Calculated properties

clean (-111) face of ZrO2 in the monoclinic phase, surface Zr atom (bonded to 6 O, and to C of the adsorbate; 0.7 Å below the adsorbate-free surface's top heavy atom; one of 2 alike) beside the adsorbed product of the step ZnEt* → Zn* + Et* (earlier: ZnEt2 dissociates at its bond to Et), 0.75 nm⁻² coverage; r2SCAN on r2SCAN+rVV10 geometries (remark: the product may have lower forms); Bader effective charge of zirconium in the ground state: 2.56 e; Bader charge on Zr in the core-hole state, including the charge of the hole: 2.54 e; spread of the Zr 3d5/2 initial-state shifts across like atoms (highest minus lowest): 0.25 eV
tetragonal strontium titanium trioxide, Os_Ti, charge 0, spin 1, about C1 symmetry, nucleus: O with 1 Ti at 1.93 Å, 1 Os at 1.99 Å and 3 Sr at 2.67 to 2.81 Å, 1.99 Å from the atom with the most spin; HSE06 hybrid DFT (remark: some of the distortion may be the host's own); Fermi contact hyperfine coupling a_iso of ¹⁷O: -0.47 MHz; anisotropic part b of the ¹⁷O hyperfine interaction (A∥ = a_iso + 2b): -3.60 MHz; ¹⁷O quadrupolar coupling constant CQ: -3.95 MHz; asymmetry parameter η: 0.25; integrated spin magnetization in the atom's Voronoi volume: 0.053 electrons; PAW-sphere p spin population of the atom: 0.030 electrons
hydroxylated (101) face of α-cristobalite SiO2 with 4.9 OH nm⁻² present as single silanols, band of the rock of CH3 bonded to Mo (mixed with the Mo-C stretch of CH3 bonded to Mo; the lower in wavenumber of 2 such; one mode per cell) at the reacting site after the step O-MoCl4* + AlMe3 → O-MoMeCl3* + AlMe2Cl (earlier: MoCl5 binds at O-H and loses Cl as HCl), slab model with a cell area of 1.6 nm²; rev-vdW-DF2 (remark: not checked against measurements; the product may have lower forms); IR intensity per cell from the dynamic dipole normal to the surface: 4.0 km/mol
Fe_3 on clean Si(100)-p(2×2) with buckled dimers, lowest-energy structure found, unreacted with the surface; DFT (PBEsol) (remark: the same calculation in r2SCAN+rVV10 missed its lab check; may include a change of the surface itself; an atom lies within the surface; rests on an intact structure that is metastable against reacting with the surface; the flat form isn't level); E/atom above the bulk metal: 0.59 eV; energy released per atom on forming the adsorbed cluster from free gas-phase atoms (positive if exothermic): 5.07 eV
rutile titanium(IV) oxide, Au_Ti, net spin moment: 0 μB for charge -1, 1 μB for charge -2; r2SCAN meta-GGA (remark: depends on the cell's size; the host also self-traps holes; a lower state was found; such energies were too low in their lab check); vertical emission energy for radiative capture of a hole by the defect in charge state -2: 0.75 eV
Ge on Si's site near the interface of SiO2 on Si0.75Ge0.25(110) strained to Si, 5.0 Å from interface 1 in a-SiO2, coordinated by 4 O; HSE06 hybrid DFT (remark: one site in one model); total spin magnetic moment (q = 0): 0.00 μB; nearest-neighbor distance of the Ge atom, to O, charge state 0: 1.711 angstrom; IAO partial charge on Ge (charge state 0): 1.75 e
CuI + SiCl3 → Cu + SiCl3I abstraction channel in the gas phase; CCSD(T)//ωB97X-D3(BJ) (remark: the same calculation in ωB97M-V missed its lab check on activation energies; the saddle lies below the separated products; its basis overbinds saddles with such heavy atoms, so the barrier is probably too low); enthalpy barrier at 298 K with respect to the free reactants on the doublet potential energy surface: -33.8 kJ mol⁻¹
single In adatom at a close-packed step of fcc Co(100); RPBE (remark: the same calculation in r2SCAN+rVV10 missed its lab check on metal adatoms); adsorption energy at the step foot, relative to the free atom (negative = bound): -2.877 eV
hydroxyl-covered (0001) face of alpha-Al2O3 bearing 15.3 bridged OH groups per square nanometre, C atom (in a molecule with no bond to the surface; bonded to 3 H and Si; one of 3 alike) of intact adsorbed SiMe3(NEt2), 0.73 nm⁻² coverage; HSE06 ΔSCF on r2SCAN+rVV10 geometries (remark: its lab check passed, but had no case like this); C 1s core ionization energy (relative to the vacuum level of the surface with no adsorbate, calibrated using one experimental peak): 289.00 eV
MgO (magnesium monoxide) in #225, Li_Mg-Sc_Mg, charge +1, spin 1/2, about Cs symmetry, nucleus: O with 1 Sc at 2.06 Å, 4 Mg at 2.09 to 2.14 Å and 1 Li at 2.22 Å, 3.01 Å from the atom with the most spin, mean of 2 alike; r2SCAN on HSE06 geometries (remark: HSE06, which gave the structure, may spread the hole too far; in a test radical the isotropic part was over 25% off the all-electron value); Fermi contact hyperfine coupling a_iso of ¹⁷O: -1.69 MHz; anisotropic part b of the ¹⁷O hyperfine interaction (A∥ = a_iso + 2b): -3.33 MHz
scandium substituting for hafnium near the interface of amorphous HfO2 on amorphous InGaZn4O7, 0.7 Å from interface 1 in a-HfO2, coordinated by 5 O; HSE06 hybrid DFT (remark: one site in one model; this method missed its lab check); 17O isotropic hyperfine interaction at the main spin-bearing atom, charge state 0: -42.0 MHz
4H-carborundum, Y_Si, quasi-cubic Si site, spin moment 1 μB in charge state 0 and 0 μB in charge state -1; r2SCAN meta-GGA (remark: such barriers missed their lab check, and real ones can be far lower); Eb,n (classical, CC diagram, q = 0 before capture): 1.91 eV; Marcus barrier height for electron trapping at the defect with charge 0: 2.36 eV; Marcus activation energy for hole capture by the defect in charge state -1: 0.03 eV
amorphous In-Ga-Zn oxide (In:Ga:Zn = 1:3:6), O atom (bonded to 4 Zn; 3.72 Å from the defect) at an O vacancy holding one H (charge +1; as H on metal; the missing O was bonded to 2 Ga and 1 Zn; nearest metals Ga at 1.8 Å, Ga at 1.8 Å, Zn at 2.6 Å, Zn at 3.2 Å and Ga at 3.4 Å); r2SCAN meta-GGA (remark: such values missed their lab check; a learned potential made the glass); C_Q (e²qQ/h) of ¹⁷O: 1.32 MHz; electric field gradient asymmetry parameter: 0.73
non-crystalline In–Ga–Zn oxide with [In]:[Ga]:[Zn] = 2:1:3, O atom (bonded to 2 Ga and 1 Zn; 2.39 Å from the defect) at interstitial H (charge +1; as a hydroxyl; nearest metals In at 2.7 Å, In at 2.8 Å, Zn at 2.8 Å, Zn at 2.8 Å and Ga at 3.1 Å); LAK on r2SCAN geometries (remark: such values missed their lab check; a learned potential made the glass; includes a lasting rearrangement of the glass); C_Q (e²qQ/h) of ¹⁷O: 5.33 MHz
H_i near the Si3N4/GaN(1-100) interface, d = 2.2 Å from interface 2 into GaN, 1 N bond(s) for q = +1, 3 Ga bond(s) for q = -1; r2SCAN meta-GGA (remark: one site in one model; one charge is only metastable; its rebonding leaves an atom further out short of a bond; the defect moves or rebonds away from this site; the H stays a proton, with its electrons on the stack's own atoms; the same calculation in HSE06 missed its lab check); thermodynamic charge-state transition energy (+1/0) from the valence band top of GaN: 2.63 eV
bare monoclinic HfO2(001), surface Hf atom (bonded to 6 O, and to Cl of the adsorbate; 1.2 Å below the adsorbate-free surface's top heavy atom) beside intact adsorbed BCl3, coverage 0.95 per nm²; PBEsol ΔSCF on r2SCAN+rVV10 geometries (remark: its lab check passed, but had no case like this; the surface is metastable, as it has a lower form; at best metastable, as a reacted form is lower; a bond of the surface opens; less sure for a transition metal in a compound); Hf 4f7/2 BE shift from the substrate signal: 0.27 eV